Calculated properties

Compound; Functional; Shortest C-Ir distance (adsorbate C, surface Ir) [Å]; Longest C–C bond in the adsorbed species [Å]
C(CH2)CHCHCHCH ring adsorbed on Ir(111); rev-vdW-DF2; 2.13; 1.49